$\mathrm{Br_{S}}$ in 1T-TiS$_{2}$ in P$\bar{3}$m1, No. 164 (1-in-18 replacement) was studied in optB88-vdW (remark: doubtful: it includes the strain energy of another functional's geometry), where its ΔE$_{sub}$ equals -0.37 eV.